DFT results

At the HSE level, CoFe7 [R-3m, rhombohedral] shows an electronic density of states near the Fermi level (within about 0.2 eV) of 0.404 states/eV per atom, a spin polarization P close to the Fermi level of -46.24 % and a highest spin moment of any atom of 3.210 Bohr magnetons.